At the r²SCAN with hybrid band edges level, the interface between B2O3 and InP (remark: a learned potential made the glass; this method failed its lab check) shows a conduction band discontinuity (B2O3 minus InP) of 5.051 eV and a valence band discontinuity (barrier for holes from InP into B2O3) of 4.004 eV.
At the r²SCAN+rVV10 with HSE06 band edges level, a ScAl3(110)/CdSnP2(110) Schottky contact (remark: this method failed a lab check: a barrier's change between two metals on one substrate) shows a Schottky barrier Φn of 0.20 eV and a Schottky barrier Φp of 1.00 eV.
At the r²SCAN+rVV10 with HSE06 band edges level, La(001) on YOF(0001) (rhombohedral oxyfluoride structure) shows a Schottky barrier Φn of 1.46 eV.
According to r²SCAN+rVV10 with HSE06 band edges, P63/mmc AlTi4N3(0001) on Pbcm CaNb2O4(010) (remark: this method failed a lab check: a barrier's change between two metals on one substrate) has a Schottky barrier Φn of 2.06 eV and a Schottky barrier Φp of 0.03 eV.
At the r²SCAN with HSE06 band edges level, the Cu/GaAs(100) interface (remark: this method failed a lab check: a barrier's change between two contacts on one III–V crystal; this method failed a lab check: a barrier's change between two nitrides or other such compounds on Si or Ge) shows a Schottky barrier Φn of 0.70 eV and a Schottky barrier Φp of 0.52 eV. Experiment gives Cu on GaAs a Schottky barrier for electrons of 0.82 eV (300 K, n-type) and a Schottky barrier for holes of 0.45 eV (p-type, I-V).
At the r²SCAN with HSE06 band edges level, RhGe on c-BN(110) (remark: this method failed its lab check) shows a Schottky barrier Φn of 2.75 eV and a Schottky barrier Φp of 3.03 eV.
According to r²SCAN with HSE06 band edges, the Re/SiGe(100) interface has a Schottky barrier Φn of 0.66 eV and a Schottky barrier Φp of 0.38 eV.
At the r²SCAN with hybrid band edges level, the interface between Al0.6P0.4O1.9 and GaN (remark: a learned potential made the glass; this method failed a lab check: barrier for electrons) shows a conduction band discontinuity (Al0.6P0.4O1.9 minus GaN) of 3.826 eV.
According to r²SCAN with HSE06 band edges, the Zr2Rh/6H-SiC(000-1) interface (remark: this method failed its lab check) has a Schottky barrier Φn of 1.50 eV and a Schottky barrier Φp of 1.41 eV.
According to r²SCAN with HSE06 band edges, the MoIr/H-terminated diamond(111) interface (remark: this method failed its lab check) has a Schottky barrier Φn of 4.50 eV and a Schottky barrier Φp of 0.80 eV.
According to r²SCAN+rVV10 with HSE06 band edges, a ScB12(110)/Th3Sb4(110) Schottky contact (remark: this method failed a lab check: a barrier's change between two metals on one substrate) has a Schottky barrier Φn of -0.16 eV and a Schottky barrier Φp of 0.30 eV.
According to r²SCAN+rVV10 with HSE06 band edges, a TiAl3(101)/HgCdTe2(001) [zincblende (100)] Schottky contact (remark: this method failed a lab check: a barrier's change between two metals on one substrate) has a Schottky barrier Φn of -0.29 eV and a Schottky barrier Φp of 0.72 eV.
At the r²SCAN+rVV10 with HSE06 band edges level, I4/m Hf5Te4(100) on Cmcm Ta3N5(001) (remark: this method failed a lab check: a barrier's change between two metals on one substrate) shows a Schottky barrier Φn of 0.40 eV and a Schottky barrier Φp of 1.83 eV.
According to r²SCAN+rVV10 with HSE06 band edges, an AlB2(10-11)/c-BN(110) Schottky contact (remark: this method failed a lab check: a barrier's change between two metals on one substrate) has a Schottky barrier Φn of 2.92 eV and a Schottky barrier Φp of 2.87 eV.
At the r²SCAN+rVV10 with HSE06 band edges level, Pm-3m NiAl(110) on P63mc BeO(10-10) (remark: this method failed a lab check: a barrier's change between two metals on one substrate) shows a Schottky barrier Φn of 5.08 eV and a Schottky barrier Φp of 4.52 eV.
According to r²SCAN+rVV10 with HSE06 band edges, a SrPd2(110)/La2Hf2O7(110) Schottky contact (remark: this method failed a lab check: a barrier's change between two metals on one substrate) has a Schottky barrier Φn of 1.70 eV and a Schottky barrier Φp of 4.20 eV.
At the r²SCAN with HSE06 band edges level, the In/3C-SiC(100) interface (remark: this method failed its lab check) shows a Schottky barrier Φn of 0.43 eV and a Schottky barrier Φp of 1.79 eV. Experimentally, In on SiC (6H) has a Schottky barrier for electrons of 0.84 eV (300 K, n-type, I-V).
According to r²SCAN+rVV10 with HSE06 band edges, a TaAs(001)/AlInN2(010) [wurtzite (10-10)] Schottky contact (remark: this method failed a lab check: a barrier's change between two metals on one substrate) has a Schottky barrier Φn of 0.18 eV and a Schottky barrier Φp of 2.34 eV.
At the r²SCAN with HSE06 band edges level, the Dy/6H-SiC(0001) interface (remark: this method failed its lab check; 4f levels left out) shows a Schottky barrier Φn of 0.64 eV and a Schottky barrier Φp of 2.27 eV.
According to r²SCAN with HSE06 band edges, the CaGe/Ge(110) interface has a Schottky barrier Φn of 0.64 eV and a Schottky barrier Φp of 0.01 eV.
At the r²SCAN+rVV10 with HSE06 band edges level, an YRh2(100)/SiO2(100) (I-42d) Schottky contact (remark: this method failed a lab check: a barrier's change between two metals on one substrate) shows a Schottky barrier Φn of 1.94 eV and a Schottky barrier Φp of 5.88 eV.
At the HSE06 hybrid DFT level, S segregated on the Si site at the C49-TiSi2(131)/Si(111) contact interface (1.3×10¹⁴ per cm²) (remark: a lone dopant may differ; an idealized interface; the same calculation in r2SCAN failed its lab check) shows an electron injection barrier at the contact of 0.96 eV and a p-type Schottky barrier height of 0.19 eV.
According to r²SCAN with HSE06 band edges, the ScAu/6H-SiC(0001) interface (remark: this method failed its lab check) has a Schottky barrier Φn of 1.28 eV and a Schottky barrier Φp of 1.63 eV.
According to r²SCAN with HSE06 band edges, the NbAu2/AlN(10-10) interface (remark: this method failed its lab check) has a Schottky barrier Φn of 2.93 eV and a Schottky barrier Φp of 2.68 eV.